Task: estimate the r2SCAN meta-GGA result for a (001)-oriented surface of monoclinic LuO₄V in P2/c (10.1 Å film).
Answer: ionization energy 7.62 eV

Q: What does GGA-PBEsol give for monoclinic Cu₂Ni₅ in C2/m?
A: The density of states within about 0.4 eV of the Fermi level is 1.377 states/eV per atom, the spin polarisation near the Fermi level is -48.19 % and the largest spin moment on one atom is 0.555 μB.

Task: estimate the GGA-PBEsol result for triclinic O₆OsSr₃ in P-1.
Answer: density of states within about 0.4 eV of the Fermi level 0.390 states/eV per atom, spin polarisation near the Fermi level 64.83 % and largest spin moment on one atom 0.975 μB

Q: What does r2SCAN+SOC give for a (11-20)-oriented surface of trigonal AgAuCuIn in P3m1 (8.9 Å film) (remark: doubtful)?
A: The density of states within about 0.2 eV of the Fermi level is 0.363 states/eV per atom.

Q: What does PET-OMat-S (machine-learned potential) give for P at the Te position (P_Te) in tetragonal MgTe₄Y₂ in I4₁/amd (1 in 16)?
A: The substitution energy is 1.15 eV.

Q: What does HSE06 hybrid DFT give for the (001) surface of Ti5Ru6Sb in Immm (13.0 Å film)?
A: The calculated band gap is 0.00 eV.

Q: What does HSE06 hybrid DFT give for a (11-20)-oriented surface of hexagonal GeLaRh in P6₃/mmc (4.2 Å film)?
A: The density of states within about 0.2 eV of the Fermi level is 0.620 states/eV per atom.

Task: estimate the HSE06 hybrid DFT result for a neutral Y antisite on the Al site (Y_Al) in trigonal Al₃CuGa₂Y₃ in P31m (27-atom cell, from the pure elements) (remark: doubtful: it includes the strain energy of another functional's geometry).
Answer: formation energy 1.74 eV

Q: What does PET-MAD-S 1.6 (machine-learned potential) give for Ag substituting for Pd (site 1 of 3) in La2Pd3Si3 in Pmmn (1 in 12)?
A: The substitution energy is 1.31 eV.

Q: What does r2SCAN meta-GGA give for the (311) surface of L12 Pt3Sn in Pm-3m (6.0 Å film)?
A: The mean distance to the nearest neighbour is 2.682 Å, the distance between the film's outermost nuclei is 4.917 Å and the shortest distance between two atoms is 2.637 Å.

Q: What does RPA@r2SCAN give for Sn2STe in Pmc21?
A: The formation energy is -0.38 eV per atom.

Task: estimate the rVV10 result for an atomically thin sheet of monoclinic Se₄SnTa in C2/m (3 layers).
Answer: density of states within about 0.2 eV of the Fermi level 0.421 states/eV per atom

Q: What does HSE06 hybrid DFT give for tetragonal Cu₈Ti in I4/mmm?
A: The density of states within about 0.2 eV of the Fermi level is 0.486 states/eV per atom.

Q: What does AM05 give for a neutral Mg antisite on the Pd site (Mg_Pd) (next to 2 Mg, 8 Pd and 2 W) in tetragonal MgPd₆W in P4/mmm (32-atom cell, from the pure elements) (remark: doubtful: it includes the strain energy of another functional's geometry)?
A: The formation energy is 0.42 eV.

Q: What does r2SCAN meta-GGA give for a (110)-oriented surface of tetragonal ordered RuGe₀.₂Si₀.₈ in P4/mmm (4.1 Å film)?
A: The density of states within about 0.2 eV of the Fermi level is 0.661 states/eV per atom.

Q: What does optPBE-vdW give for rhombohedral CuGaY₄Zn₂ in R-3m?
A: The density of states within about 0.4 eV of the Fermi level is 0.875 states/eV per atom.